Relaxed structures from a DFT study of a Ga vacancy near the interface of pseudomorphic Al0.5Ga0.5N on GaN(0001)

They can include metastable forms and reference structures, such as a clean host or a free molecule. Learned potentials proposed many of the starting structures, and made any amorphous part.

A periodic cell (Al40Ga119N160, charge +1), relaxed in r2SCAN:
319
Lattice="12.7344 0 0 0 11.0283 0 0 0 25.6158" pbc="T T T"
N 3.181 1.805 0.687
N 9.548 1.818 0.696
N 1.603 4.561 0.71
N 7.949 4.567 0.706
N 0.006 7.318 0.699
N 6.356 7.317 0.699
N 9.552 7.329 0.737
N 1.592 10.084 0.733
N 4.774 10.082 0.687
N 7.958 10.088 0.735
N 11.142 10.086 0.689
N 0.006 1.823 0.75
N 6.364 1.823 0.75
N 4.763 4.563 0.756
N 11.151 4.569 0.752
N 3.185 7.319 0.75
Ga 4.765 0.887 1.338
Ga 11.138 0.895 1.34
Ga 7.953 6.408 1.347
Ga 3.188 9.165 1.343
Ga 6.362 9.158 1.336
Ga 12.728 9.158 1.336
Ga 1.601 0.893 1.351
Ga 7.962 0.9 1.353
Ga 3.178 3.619 1.364
Ga 0.017 3.662 1.378
Ga 6.359 3.662 1.378
Ga 9.545 3.653 1.351
Ga 1.59 6.393 1.363
Ga 4.776 6.399 1.376
Ga 11.147 6.413 1.359
Ga 9.555 9.171 1.351
N 1.593 0.875 3.313
N 4.773 0.872 3.305
N 7.955 0.901 3.313
N 11.145 0.899 3.306
N 9.548 3.659 3.321
N 1.603 6.368 3.346
N 7.955 6.406 3.31
N 11.144 6.408 3.317
N 6.367 9.146 3.298
N 12.728 9.146 3.298
N 3.184 9.155 3.297
N 9.552 9.169 3.309
N 3.181 3.559 3.359
N 0.038 3.668 3.36
N 6.331 3.667 3.36
N 4.763 6.37 3.354
Ga 0.007 1.812 3.927
Ga 6.356 1.812 3.927
Ga 9.551 1.817 3.938
Ga 11.153 4.574 3.948
Ga 0.004 7.313 3.944
Ga 3.182 7.332 3.943
Ga 6.363 7.313 3.944
Ga 9.549 7.33 3.936
Ga 1.584 10.059 3.92
Ga 4.781 10.06 3.923
Ga 7.955 10.083 3.928
Ga 11.145 10.084 3.931
Ga 3.184 1.723 4.035
Ga 1.662 4.535 4
Ga 4.704 4.534 3.996
Ga 7.946 4.575 3.951
N 0.069 1.831 5.883
N 6.295 1.831 5.883
N 9.55 1.828 5.895
N 7.894 4.572 5.911
N 11.204 4.571 5.909
N 0.021 7.316 5.902
N 6.344 7.317 5.902
N 9.549 7.332 5.897
N 3.182 7.387 5.893
N 1.586 10.082 5.872
N 4.778 10.083 5.874
N 7.951 10.1 5.886
N 11.148 10.1 5.888
N 1.894 4.563 6.065
N 4.472 4.563 6.063
Ga 1.704 0.909 6.436
Ga 4.658 0.911 6.434
Ga 7.933 0.914 6.518
Ga 11.166 0.914 6.518
Ga 9.549 3.668 6.525
Ga 7.948 6.422 6.536
Ga 11.15 6.421 6.536
Ga 0.001 9.18 6.525
Ga 3.182 9.205 6.52
Ga 6.364 9.182 6.525
Ga 9.549 9.185 6.523
Ga 0.086 3.643 6.554
Ga 6.276 3.643 6.554
N 3.181 3.87 6.598
Ga 1.639 6.474 6.567
Ga 4.726 6.473 6.567
N 3.182 3.831 8.184
N 1.611 0.966 8.405
N 4.752 0.966 8.402
N 7.95 0.945 8.468
N 11.148 0.945 8.466
N 0.011 3.704 8.482
N 6.352 3.704 8.482
N 9.549 3.699 8.473
N 1.589 6.504 8.499
N 4.774 6.504 8.501
N 7.954 6.456 8.485
N 11.144 6.456 8.487
N 0 9.226 8.474
N 3.182 9.23 8.471
N 6.364 9.227 8.474
N 9.549 9.211 8.477
Ga 3.183 1.914 8.994
Ga 0.009 1.857 9.092
Ga 6.353 1.857 9.092
Ga 9.55 1.859 9.105
Ga 7.96 4.619 9.113
Ga 11.138 4.618 9.115
Ga 1.584 4.667 9.063
Ga 4.78 4.666 9.066
Ga 3.181 7.41 9.143
Ga 6.378 7.398 9.127
Ga 9.548 7.373 9.12
Ga 12.722 7.397 9.127
Ga 7.958 10.134 9.113
Ga 11.14 10.136 9.111
Ga 1.595 10.152 9.094
Ga 4.769 10.154 9.091
N 0 1.86 11.045
N 3.184 1.904 10.969
N 6.359 1.86 11.045
N 1.607 4.623 11.014
N 4.757 4.621 11.02
N 1.59 10.147 11.049
N 4.773 10.15 11.044
N 9.551 1.861 11.056
N 7.957 4.619 11.06
N 11.141 4.616 11.066
N -0.001 7.383 11.072
N 3.179 7.388 11.082
N 6.369 7.383 11.071
N 9.547 7.373 11.073
N 7.955 10.132 11.066
N 11.143 10.134 11.061
Ga 7.956 0.944 11.694
Ga 11.141 0.942 11.704
Ga 1.603 0.961 11.668
Ga 4.76 0.959 11.68
Ga 0.008 3.7 11.679
Ga 3.18 3.708 11.697
Ga 6.359 3.7 11.679
Ga 9.547 3.695 11.709
Ga 1.589 6.458 11.704
Ga 4.774 6.461 11.694
Ga 7.956 6.455 11.716
Ga 11.142 6.457 11.705
Ga 0 9.223 11.71
Ga 3.183 9.232 11.698
Ga 6.36 9.223 11.71
Ga 9.55 9.214 11.703
N 4.735 0.926 13.648
N 1.63 0.963 13.624
N 7.987 0.958 13.644
N 0.036 3.715 13.632
N 6.392 3.714 13.632
N 4.805 6.467 13.642
N 3.214 9.231 13.645
N 11.113 0.921 13.668
N 3.151 3.678 13.656
N 9.518 3.675 13.671
N 1.56 6.43 13.666
N 7.926 6.433 13.676
N 11.173 6.469 13.653
N 6.331 9.194 13.671
N 9.581 9.227 13.652
N 12.706 9.194 13.672
Ga 0.005 1.859 14.261
Al 3.182 1.859 14.254
Ga 6.363 1.859 14.262
Al 9.55 1.855 14.257
Al 1.591 4.612 14.256
Ga 4.776 4.613 14.269
Al 7.956 4.611 14.255
Ga 11.145 4.612 14.268
Al 0 7.371 14.258
Ga 3.184 7.372 14.266
Al 6.365 7.371 14.257
Ga 9.551 7.37 14.276
Ga 1.594 10.135 14.266
Al 4.772 10.133 14.254
Ga 7.958 10.129 14.272
Al 11.143 10.128 14.259
N 3.149 1.831 16.148
N 1.559 4.586 16.149
N 4.741 10.105 16.149
N 9.517 1.828 16.152
N 0.031 1.866 16.221
N 6.394 1.866 16.221
N 4.803 4.622 16.225
N 7.923 4.584 16.151
N 11.173 4.62 16.226
N 6.331 7.344 16.152
N 12.702 7.344 16.152
N 3.212 7.381 16.224
N 9.579 7.379 16.232
N 1.621 10.141 16.224
N 7.987 10.137 16.229
N 11.109 10.101 16.154
Al 1.596 0.933 16.797
Ga 4.766 0.926 16.802
Al 7.961 0.932 16.796
Ga 11.135 0.925 16.801
Al 0.004 3.687 16.797
Ga 3.174 3.681 16.803
Al 6.37 3.687 16.797
Ga 9.541 3.68 16.802
Ga 1.583 6.438 16.802
Al 4.778 6.446 16.797
Ga 7.948 6.437 16.803
Al 11.147 6.444 16.798
Al 3.187 9.204 16.795
Ga 6.357 9.196 16.802
Al 9.554 9.202 16.799
Ga 12.726 9.196 16.802
N 1.626 0.942 18.692
N 7.992 0.942 18.692
N 0.034 3.698 18.692
N 6.4 3.698 18.692
N 4.809 6.454 18.692
N 11.177 6.454 18.693
N 3.217 9.212 18.691
N 9.585 9.212 18.695
N 4.742 0.902 18.763
N 11.11 0.903 18.762
N 3.151 3.659 18.763
N 9.518 3.659 18.763
N 1.559 6.415 18.762
N 7.925 6.415 18.764
N 6.333 9.173 18.763
N 12.702 9.173 18.763
Ga 0.007 1.844 19.336
Al 3.178 1.836 19.336
Ga 6.374 1.844 19.337
Al 9.545 1.836 19.335
Al 1.586 4.593 19.335
Ga 4.782 4.6 19.336
Al 7.953 4.592 19.336
Ga 11.149 4.6 19.337
Al 6.361 7.349 19.335
Al 12.729 7.349 19.335
Ga 3.19 7.357 19.336
Ga 9.557 7.356 19.336
Ga 1.599 10.114 19.335
Al 4.769 10.107 19.335
Ga 7.965 10.115 19.335
Al 11.138 10.107 19.335
N 3.147 1.81 21.231
N 9.514 1.811 21.232
N 1.556 4.566 21.231
N 7.922 4.566 21.232
N 6.33 7.323 21.231
N 12.699 7.323 21.231
N 4.739 10.081 21.23
N 11.107 10.082 21.23
N 0.031 1.85 21.301
N 6.397 1.85 21.301
N 4.806 4.605 21.301
N 11.174 4.605 21.302
N 3.214 7.361 21.301
N 9.581 7.362 21.302
N 1.623 10.119 21.301
N 7.989 10.121 21.301
Al 1.594 0.913 21.87
Ga 4.767 0.906 21.868
Al 7.962 0.914 21.872
Ga 11.133 0.907 21.87
Al 0.004 3.671 21.874
Ga 3.174 3.663 21.87
Al 6.37 3.671 21.874
Ga 9.541 3.664 21.872
Ga 1.583 6.418 21.871
Al 4.778 6.425 21.873
Ga 7.949 6.419 21.871
Al 11.147 6.426 21.873
Al 3.187 9.182 21.871
Ga 6.358 9.175 21.868
Al 9.554 9.184 21.869
Ga 12.725 9.175 21.868
N 1.625 0.924 23.769
N 4.742 0.882 23.833
N 7.992 0.927 23.772
N 11.109 0.886 23.835
N 3.149 3.638 23.835
N 9.516 3.643 23.839
N 0.038 3.683 23.775
N 6.399 3.683 23.775
N 1.559 6.392 23.838
N 4.808 6.433 23.774
N 7.923 6.396 23.837
N 11.179 6.436 23.773
N 3.219 9.19 23.771
N 6.333 9.15 23.833
N 9.586 9.196 23.768
N 12.699 9.15 23.833
Ga 0.005 1.827 24.402
Al 3.18 1.817 24.4
Ga 6.37 1.827 24.402
Al 9.547 1.822 24.407
Al 1.593 4.573 24.414
Ga 4.775 4.578 24.406
Al 7.953 4.576 24.413
Ga 11.149 4.58 24.404
Al 0 7.329 24.409
Ga 3.188 7.333 24.403
Al 6.361 7.329 24.409
Ga 9.555 7.338 24.395
Ga 1.595 10.094 24.392
Al 4.773 10.089 24.401
Ga 7.963 10.096 24.393
Al 11.14 10.091 24.402

A periodic cell (Al40Ga119N160, charge +1), relaxed in r2SCAN:
319
Lattice="12.7344 0 0 0 11.0283 0 0 0 25.6158" pbc="T T T"
N 3.158 1.813 0.661
N 6.352 1.818 0.718
N 9.526 1.831 0.683
N 12.713 1.832 0.716
N 1.549 4.593 0.66
N 7.94 4.589 0.68
N 11.114 4.59 0.724
N 6.351 7.346 0.679
N 9.526 7.342 0.731
N 12.704 7.345 0.675
N 3.154 7.354 0.715
N 1.569 10.101 0.718
N 4.755 10.095 0.678
N 7.94 10.098 0.73
N 11.117 10.1 0.679
N 4.748 4.585 0.763
Ga 1.567 0.91 1.344
Ga 4.745 0.902 1.33
Ga 7.95 0.906 1.347
Ga 11.118 0.908 1.333
Ga 3.101 3.637 1.28
Ga 6.378 3.648 1.295
Ga 9.527 3.663 1.343
Ga 12.705 3.67 1.346
Ga 1.554 6.425 1.33
Ga 7.934 6.421 1.343
Ga 4.752 6.466 1.292
Ga 3.16 9.195 1.345
Ga 6.342 9.181 1.339
Ga 9.539 9.182 1.349
Ga 12.706 9.18 1.334
Ga 11.125 6.428 1.35
N 1.566 0.916 3.286
N 4.756 0.902 3.279
N 7.935 0.902 3.307
N 11.111 0.909 3.292
N 3.107 3.645 3.262
N 6.337 3.651 3.304
N 9.5 3.667 3.309
N 12.696 3.667 3.285
N 1.56 6.433 3.276
N 4.738 6.432 3.3
N 7.917 6.409 3.314
N 11.113 6.423 3.305
N 3.159 9.185 3.302
N 6.338 9.158 3.307
N 9.527 9.173 3.306
N 12.706 9.186 3.29
Ga 4.705 4.564 3.489
Ga 6.335 1.801 3.924
Ga 9.529 1.824 3.934
Ga 12.711 1.834 3.922
Ga 11.115 4.582 3.936
Ga 6.335 7.328 3.949
Ga 9.523 7.335 3.936
Ga 12.706 7.349 3.935
Ga 3.127 7.351 3.92
Ga 1.56 10.115 3.931
Ga 4.749 10.1 3.935
Ga 7.935 10.085 3.926
Ga 11.12 10.103 3.932
Ga 3.16 1.82 3.977
Ga 1.542 4.598 3.985
Ga 7.917 4.579 3.955
N 3.2 1.734 5.849
N 1.453 4.674 5.847
N 6.353 1.788 5.887
N 9.52 1.822 5.895
N 12.708 1.837 5.878
N 7.819 4.551 5.927
N 11.064 4.583 5.891
N 6.281 7.257 5.921
N 9.492 7.323 5.898
N 3.132 7.357 5.882
N 12.676 7.388 5.888
N 1.555 10.114 5.888
N 4.775 10.061 5.891
N 7.931 10.064 5.889
N 11.105 10.113 5.89
Ga 4.73 0.898 6.5
Ga 7.961 0.868 6.528
Ga 11.137 0.922 6.518
Ga 1.609 0.974 6.487
Ga 0.011 3.688 6.483
Ga 9.515 3.654 6.529
Ga 1.529 6.411 6.489
Ga 11.118 6.421 6.511
Ga 3.144 9.223 6.513
Ga 6.343 9.161 6.531
Ga 9.539 9.167 6.524
Ga 12.706 9.208 6.518
Ga 7.915 6.399 6.553
Ga 6.386 3.491 6.687
Ga 4.639 6.546 6.661
N 4.017 4.055 7.171
N 3.366 3.748 8.244
N 4.835 0.908 8.468
N 7.984 0.92 8.487
N 11.165 0.933 8.478
N 1.627 0.962 8.467
N 0.045 3.688 8.463
N 9.587 3.677 8.484
N 7.972 6.433 8.505
N 11.156 6.441 8.477
N 1.607 6.491 8.459
N 0.011 9.22 8.48
N 3.195 9.212 8.478
N 6.391 9.199 8.485
N 9.565 9.193 8.484
N 6.451 3.669 8.584
N 4.803 6.494 8.562
Ga 1.611 4.666 9.02
Ga 3.256 1.811 9.053
Ga 9.581 1.841 9.123
Ga 0.025 1.856 9.103
Ga 11.184 4.604 9.106
Ga 0.003 7.383 9.105
Ga 9.576 7.361 9.123
Ga 1.6 10.141 9.105
Ga 4.794 10.108 9.119
Ga 7.984 10.113 9.127
Ga 11.156 10.127 9.115
Ga 6.402 1.797 9.172
Ga 8.053 4.612 9.167
Ga 4.987 4.713 9.227
Ga 3.16 7.4 9.156
Ga 6.426 7.402 9.162
N 3.216 1.869 11.016
N 1.641 4.603 10.995
N 0.017 1.848 11.062
N 6.389 1.837 11.106
N 9.572 1.848 11.075
N 4.804 4.609 11.107
N 7.993 4.609 11.104
N 11.168 4.604 11.066
N 0.02 7.364 11.062
N 3.195 7.369 11.094
N 6.393 7.367 11.1
N 9.566 7.359 11.079
N 1.607 10.126 11.065
N 4.794 10.12 11.072
N 7.974 10.115 11.081
N 11.16 10.121 11.07
Ga 1.615 0.94 11.682
Ga 4.784 0.928 11.719
Ga 7.992 0.92 11.726
Ga 11.165 0.927 11.716
Ga 0.036 3.689 11.676
Ga 3.193 3.682 11.709
Ga 6.413 3.672 11.739
Ga 9.589 3.679 11.732
Ga 1.602 6.435 11.704
Ga 7.986 6.447 11.745
Ga 11.165 6.443 11.703
Ga 4.791 6.472 11.737
Ga 0.016 9.202 11.711
Ga 3.194 9.215 11.715
Ga 6.383 9.21 11.736
Ga 9.573 9.199 11.711
N 1.643 0.951 13.637
N 0.055 3.707 13.633
N 4.753 0.91 13.678
N 8.007 0.944 13.669
N 11.129 0.91 13.678
N 3.167 3.667 13.666
N 6.415 3.701 13.672
N 9.54 3.665 13.689
N 1.573 6.417 13.667
N 7.942 6.424 13.698
N 4.819 6.461 13.67
N 11.188 6.459 13.653
N 3.227 9.218 13.66
N 6.348 9.183 13.692
N 9.596 9.216 13.66
N 12.718 9.181 13.675
Al 3.195 1.847 14.265
Ga 6.381 1.841 14.287
Al 9.569 1.844 14.273
Ga 0.019 1.851 14.265
Al 1.605 4.603 14.262
Ga 4.788 4.603 14.285
Al 7.979 4.603 14.278
Ga 11.167 4.604 14.274
Al 0.013 7.36 14.259
Ga 3.19 7.362 14.28
Al 6.382 7.363 14.279
Ga 9.57 7.362 14.285
Ga 1.603 10.124 14.273
Al 4.785 10.118 14.272
Ga 7.976 10.116 14.289
Al 11.158 10.117 14.264
N 3.157 1.826 16.155
N 9.526 1.823 16.163
N 0.039 1.862 16.223
N 6.403 1.859 16.238
N 1.567 4.58 16.153
N 4.811 4.616 16.236
N 7.934 4.58 16.166
N 11.183 4.617 16.229
N 6.34 7.338 16.167
N 12.71 7.338 16.153
N 3.218 7.374 16.233
N 9.589 7.374 16.237
N 1.628 10.135 16.228
N 4.748 10.097 16.162
N 7.996 10.13 16.24
N 11.117 10.095 16.156
Al 1.602 0.928 16.799
Ga 4.771 0.92 16.81
Al 7.971 0.926 16.805
Ga 11.144 0.919 16.803
Al 0.012 3.683 16.799
Ga 3.18 3.676 16.809
Al 6.378 3.683 16.806
Ga 9.553 3.676 16.808
Ga 1.588 6.432 16.806
Al 4.784 6.441 16.805
Ga 7.959 6.433 16.812
Al 11.156 6.44 16.8
Al 3.192 9.199 16.8
Ga 6.364 9.191 16.812
Al 9.563 9.197 16.804
Ga 12.733 9.19 16.802
N 1.626 0.942 18.69
N 7.993 0.941 18.696
N 0.035 3.698 18.691
N 6.401 3.698 18.697
N 4.809 6.454 18.696
N 11.177 6.455 18.691
N 3.217 9.211 18.692
N 9.585 9.212 18.695
N 4.742 0.903 18.766
N 11.111 0.902 18.76
N 3.151 3.659 18.765
N 9.519 3.659 18.764
N 1.559 6.416 18.763
N 7.926 6.416 18.768
N 6.334 9.173 18.767
N 12.702 9.173 18.759
Ga 0.006 1.843 19.332
Al 3.176 1.837 19.334
Ga 6.374 1.844 19.337
Al 9.546 1.836 19.333
Al 1.585 4.593 19.333
Ga 4.782 4.601 19.338
Al 7.953 4.593 19.336
Ga 11.15 4.601 19.333
Ga 3.189 7.358 19.335
Al 6.361 7.35 19.337
Ga 9.559 7.358 19.334
Al 12.727 7.351 19.331
Ga 1.597 10.115 19.331
Al 4.769 10.107 19.333
Ga 7.966 10.114 19.336
Al 11.137 10.108 19.332
N 3.14 1.816 21.226
N 9.508 1.815 21.224
N 1.548 4.572 21.225
N 7.914 4.572 21.229
N 6.323 7.329 21.229
N 12.689 7.33 21.222
N 4.732 10.086 21.224
N 11.098 10.087 21.223
N 0.022 1.854 21.291
N 6.391 1.855 21.299
N 4.798 4.611 21.3
N 11.165 4.612 21.292
N 3.208 7.368 21.296
N 9.574 7.369 21.295
N 1.614 10.125 21.29
N 7.983 10.125 21.296
Al 1.584 0.918 21.858
Ga 4.758 0.91 21.859
Al 7.957 0.918 21.863
Ga 11.124 0.911 21.862
Ga 3.165 3.669 21.862
Al 6.362 3.677 21.868
Ga 9.534 3.667 21.861
Al 12.727 3.675 21.859
Ga 1.571 6.428 21.857
Al 4.77 6.433 21.867
Ga 7.943 6.426 21.862
Al 11.137 6.433 21.863
Al 3.178 9.192 21.86
Ga 6.35 9.184 21.862
Al 9.547 9.19 21.865
Ga 12.716 9.183 21.86
N 1.609 0.933 23.751
N 4.727 0.89 23.818
N 7.983 0.932 23.759
N 11.091 0.894 23.82
N 9.5 3.65 23.821
N 0.015 3.691 23.752
N 3.133 3.652 23.828
N 6.385 3.692 23.77
N 1.538 6.412 23.816
N 4.795 6.447 23.77
N 7.911 6.408 23.823
N 11.161 6.448 23.758
N 3.204 9.209 23.755
N 6.319 9.165 23.822
N 9.571 9.204 23.761
N 12.683 9.166 23.819
Al 3.162 1.822 24.381
Ga 6.358 1.826 24.377
Al 9.534 1.831 24.397
Ga 12.722 1.835 24.383
Al 1.562 4.592 24.381
Ga 4.76 4.591 24.388
Al 7.946 4.59 24.39
Ga 11.129 4.593 24.387
Al 6.355 7.348 24.39
Ga 9.541 7.35 24.39
Al 12.711 7.348 24.393
Ga 3.164 7.356 24.375
Ga 1.578 10.107 24.383
Al 4.757 10.099 24.393
Ga 7.95 10.104 24.389
Al 11.124 10.103 24.395

A periodic cell (Al40Ga119N160, charge +1), relaxed in r2SCAN:
319
Lattice="12.7344 0 0 0 11.0283 0 0 0 25.6158" pbc="T T T"
N 0 1.826 0.694
N 6.368 1.846 0.727
N 3.181 1.856 0.684
N 9.547 1.853 0.688
N 1.591 4.61 0.663
N 4.77 4.601 0.735
N 7.958 4.6 0.691
N 11.14 4.613 0.709
N 3.185 7.365 0.718
N 6.362 7.359 0.682
N 9.544 7.364 0.719
N 12.732 7.373 0.661
N 1.599 10.12 0.718
N 4.771 10.119 0.683
N 7.957 10.12 0.729
N 11.133 10.117 0.672
Ga 1.599 0.931 1.333
Ga 4.767 0.928 1.333
Ga 7.962 0.93 1.344
Ga 11.137 0.921 1.32
Ga 0.004 3.668 1.269
Ga 3.165 3.69 1.341
Ga 6.368 3.684 1.345
Ga 9.554 3.69 1.333
Ga 4.775 6.444 1.341
Ga 7.949 6.44 1.331
Ga 1.58 6.45 1.308
Ga 11.15 6.46 1.314
Ga 3.188 9.201 1.344
Ga 6.357 9.195 1.333
Ga 9.553 9.201 1.34
Ga 12.729 9.208 1.317
N 12.731 3.631 3.196
N 1.598 0.93 3.289
N 4.771 0.932 3.295
N 7.966 0.93 3.309
N 11.135 0.923 3.288
N 3.136 3.708 3.332
N 6.367 3.679 3.301
N 9.582 3.705 3.332
N 4.766 6.443 3.295
N 7.95 6.438 3.299
N 1.571 6.458 3.267
N 11.154 6.469 3.268
N 3.184 9.195 3.305
N 6.36 9.196 3.298
N 9.55 9.193 3.301
N 12.732 9.229 3.276
Ga 11.223 4.624 3.837
Ga 0.001 1.831 3.9
Ga 6.364 1.842 3.928
Ga 9.56 1.851 3.913
Ga 1.501 4.616 3.867
Ga 4.758 4.599 3.947
Ga 7.958 4.602 3.919
Ga 3.17 7.35 3.917
Ga -0.001 7.405 3.919
Ga 6.354 7.354 3.935
Ga 9.551 7.35 3.913
Ga 1.597 10.126 3.924
Ga 4.77 10.121 3.934
Ga 7.957 10.109 3.921
Ga 11.137 10.118 3.924
Ga 3.179 1.865 3.956
N 11.835 4.842 5.715
N 0.785 4.862 5.707
N 4.904 4.671 5.836
N 3.196 1.695 5.851
N 0.004 1.757 5.878
N 6.382 1.826 5.894
N 9.562 1.826 5.887
N 7.99 4.598 5.887
N 3.142 7.313 5.884
N 6.36 7.346 5.895
N 9.569 7.317 5.882
N 12.727 7.525 5.873
N 1.608 10.114 5.885
N 4.779 10.089 5.894
N 7.963 10.086 5.886
N 11.115 10.125 5.886
Ga 1.631 0.904 6.548
Ga 4.778 0.926 6.538
Ga 7.94 0.875 6.532
Ga 11.135 0.891 6.546
Ga 6.314 3.659 6.534
Ga 4.74 6.413 6.54
Ga 7.959 6.439 6.532
Ga 1.494 6.511 6.523
Ga 11.222 6.529 6.518
Ga 3.179 9.172 6.522
Ga 6.365 9.181 6.534
Ga 9.554 9.171 6.524
Ga 12.729 9.284 6.544
Ga 9.325 3.527 6.631
Ga 0.056 3.441 6.693
N 1.591 0.903 8.499
N 4.785 0.904 8.488
N 7.968 0.911 8.485
N 11.146 0.91 8.496
N 6.38 3.665 8.485
N 9.559 3.667 8.496
N 1.574 6.426 8.466
N 4.774 6.431 8.489
N 7.96 6.428 8.482
N 11.15 6.426 8.467
N 3.182 9.176 8.48
N 6.372 9.184 8.484
N 9.553 9.178 8.481
N 12.732 9.2 8.495
N 0.001 3.63 8.563
N 3.18 3.665 8.642
Ga 3.191 1.834 9.108
Ga 6.366 1.827 9.13
Ga 1.61 4.595 9.12
Ga 4.769 4.583 9.099
Ga 7.942 4.607 9.142
Ga 11.153 4.603 9.132
Ga 3.178 7.338 9.119
Ga 6.363 7.348 9.122
Ga 9.551 7.343 9.122
Ga 0.001 7.36 9.129
Ga 1.6 10.096 9.137
Ga 4.776 10.097 9.121
Ga 7.96 10.095 9.128
Ga 11.139 10.096 9.137
Ga 0.008 1.784 9.188
Ga 9.559 1.806 9.153
N 3.188 1.82 11.085
N 6.369 1.828 11.081
N 9.556 1.833 11.087
N 12.732 1.818 11.117
N 1.586 4.597 11.087
N 4.785 4.59 11.082
N 7.966 4.59 11.078
N 11.138 4.588 11.076
N -0.001 7.35 11.074
N 3.178 7.342 11.074
N 6.372 7.347 11.072
N 9.551 7.342 11.075
N 1.591 10.097 11.088
N 4.779 10.099 11.073
N 7.96 10.101 11.08
N 11.141 10.104 11.083
Ga 1.603 0.904 11.729
Ga 4.777 0.906 11.723
Ga 7.958 0.91 11.72
Ga 11.137 0.904 11.747
Ga 0.001 3.67 11.718
Ga 3.186 3.667 11.705
Ga 6.369 3.668 11.714
Ga 9.55 3.671 11.732
Ga 1.589 6.431 11.728
Ga 4.777 6.429 11.707
Ga 7.957 6.429 11.725
Ga 11.144 6.43 11.717
Ga 3.188 9.18 11.714
Ga 6.366 9.182 11.722
Ga 9.55 9.181 11.717
Ga 12.732 9.184 11.729
N 1.625 0.93 13.673
N 4.747 0.895 13.685
N 7.992 0.932 13.665
N 11.109 0.895 13.698
N 0.03 3.69 13.665
N 3.154 3.654 13.678
N 6.401 3.689 13.662
N 9.521 3.654 13.688
N 1.56 6.413 13.687
N 4.807 6.448 13.658
N 7.929 6.411 13.684
N 11.174 6.447 13.662
N 3.217 9.203 13.662
N 6.338 9.168 13.684
N 9.582 9.202 13.664
N 12.703 9.168 13.689
Ga 0.003 1.834 14.288
Al 3.187 1.836 14.269
Ga 6.369 1.834 14.284
Al 9.549 1.834 14.277
Al 1.595 4.591 14.267
Ga 4.776 4.592 14.279
Al 7.959 4.592 14.272
Ga 11.144 4.593 14.288
Al 0 7.348 14.273
Ga 3.187 7.349 14.283
Al 6.367 7.348 14.269
Ga 9.552 7.348 14.286
Ga 1.595 10.102 14.288
Al 4.777 10.104 14.27
Ga 7.96 10.104 14.286
Al 11.142 10.102 14.277
N 3.152 1.818 16.162
N 9.517 1.818 16.167
N 0.03 1.854 16.24
N 6.397 1.854 16.238
N 1.56 4.574 16.16
N 4.805 4.611 16.235
N 7.926 4.574 16.163
N 11.172 4.611 16.24
N 6.334 7.331 16.161
N 12.701 7.331 16.164
N 3.214 7.367 16.237
N 9.58 7.367 16.239
N 1.622 10.123 16.24
N 4.743 10.088 16.162
N 7.988 10.124 16.239
N 11.109 10.087 16.167
Al 1.598 0.92 16.804
Ga 4.768 0.913 16.809
Al 7.962 0.92 16.807
Ga 11.134 0.913 16.811
Al 0.005 3.678 16.805
Ga 3.176 3.67 16.808
Al 6.371 3.677 16.804
Ga 9.542 3.671 16.812
Ga 1.584 6.426 16.808
Al 4.78 6.434 16.804
Ga 7.95 6.427 16.81
Al 11.146 6.435 16.807
Al 3.189 9.191 16.805
Ga 6.359 9.183 16.81
Al 9.554 9.191 16.807
Ga 12.726 9.183 16.811
N 1.627 0.941 18.695
N 7.992 0.94 18.698
N 0.034 3.698 18.697
N 6.401 3.697 18.696
N 4.811 6.454 18.695
N 11.176 6.455 18.698
N 3.219 9.211 18.696
N 9.584 9.211 18.698
N 4.744 0.901 18.766
N 11.109 0.902 18.767
N 3.152 3.659 18.765
N 9.517 3.659 18.767
N 1.56 6.416 18.765
N 7.925 6.415 18.767
N 6.335 9.172 18.767
N 12.702 9.173 18.767
Ga 0.007 1.843 19.335
Al 3.18 1.837 19.333
Ga 6.374 1.844 19.338
Al 9.544 1.837 19.334
Al 1.587 4.594 19.333
Ga 4.783 4.601 19.336
Al 7.952 4.594 19.336
Ga 11.149 4.601 19.335
Ga 3.192 7.357 19.334
Al 6.362 7.351 19.336
Ga 9.556 7.358 19.336
Al 12.729 7.351 19.333
Ga 1.6 10.115 19.333
Al 4.771 10.108 19.335
Ga 7.965 10.115 19.337
Al 11.136 10.108 19.334
N 3.149 1.822 21.224
N 9.512 1.821 21.226
N 1.556 4.578 21.225
N 7.921 4.578 21.228
N 6.33 7.335 21.228
N 12.698 7.336 21.224
N 4.74 10.093 21.227
N 11.104 10.092 21.224
N 0.03 1.859 21.296
N 6.397 1.861 21.3
N 4.807 4.617 21.297
N 11.171 4.617 21.296
N 3.216 7.374 21.295
N 9.578 7.374 21.296
N 1.624 10.131 21.293
N 7.987 10.132 21.298
Al 1.598 0.925 21.858
Ga 4.766 0.918 21.864
Al 7.961 0.926 21.866
Ga 11.129 0.917 21.857
Al 0.003 3.683 21.86
Ga 3.175 3.674 21.859
Al 6.37 3.683 21.868
Ga 9.538 3.674 21.861
Ga 1.583 6.433 21.856
Al 4.779 6.439 21.865
Ga 7.947 6.431 21.863
Al 11.145 6.441 21.859
Al 3.188 9.197 21.861
Ga 6.357 9.189 21.864
Al 9.552 9.197 21.862
Ga 12.725 9.192 21.857
N 1.633 0.946 23.753
N 4.739 0.906 23.826
N 7.993 0.947 23.764
N 11.1 0.905 23.817
N 0.034 3.703 23.756
N 3.15 3.663 23.819
N 6.401 3.704 23.766
N 9.511 3.663 23.822
N 1.557 6.423 23.815
N 7.921 6.417 23.825
N 4.81 6.458 23.762
N 11.175 6.464 23.754
N 3.221 9.218 23.757
N 6.331 9.176 23.826
N 9.582 9.218 23.758
N 12.699 9.183 23.816
Ga 0.004 1.838 24.362
Al 3.181 1.847 24.394
Ga 6.37 1.847 24.387
Al 9.545 1.845 24.395
Al 1.592 4.604 24.38
Ga 4.776 4.603 24.39
Al 7.954 4.599 24.399
Ga 11.142 4.608 24.37
Ga 3.188 7.364 24.38
Al 6.362 7.356 24.395
Ga 9.55 7.363 24.38
Al 12.731 7.363 24.379
Ga 1.599 10.12 24.379
Al 4.771 10.115 24.396
Ga 7.961 10.119 24.387
Al 11.136 10.115 24.387
